Computed values

| crystal | space group | theory | calculated minimum direct band gap [eV] |
|---|---|---|---|
| Na₄AuHCl₂ | P2/m | PBEsol+D3 | 2.068 |